DFT results

rev-vdW-DF2 predicts that TaSn<sub>2</sub>S<sub>2</sub>Se<sub>4</sub> (P3m1) (remark: doubtful: it includes the strain energy of another functional's geometry) has an enthalpy of formation of -0.5 eV atom⁻¹. r2SCAN meta-GGA predicts that PdSi (Cmcm) has an enthalpy of formation of -0.3 eV atom⁻¹. When PdSi (Pnma) is measured, the formation enthalpy is -54 kJ/mol. DFT (PBEsol) gives Ti4As4Te3Se (C2) (remark: doubtful: it relaxed to a cell whose proportions differ from the given one's by over 8%) an enthalpy of formation of -0.8 eV atom⁻¹. DFT-LDA gives SrCdIn2Ge (I4mm) an enthalpy of formation of -0.3 eV atom⁻¹. MS0 predicts that LaRh<sub>2</sub>Si<sub>2</sub>P (I4/mmm) has an enthalpy of formation of -0.8 eV atom⁻¹. r²SCAN+D3(BJ)-ATM predicts that CdHgZn<sub>2</sub>S<sub>4</sub> (R3m) has an enthalpy of formation of -0.8 eV atom⁻¹. PBEsol+D3 predicts that Be<sub>2</sub>Cd<sub>2</sub>STe<sub>3</sub> (P-4m2) has an enthalpy of formation of -0.4 eV atom⁻¹. HSE06 hybrid DFT gives Cd<sub>2</sub>Be<sub>3</sub>S<sub>3</sub>Se<sub>2</sub> (Imm2) an enthalpy of formation of -0.9 eV atom⁻¹.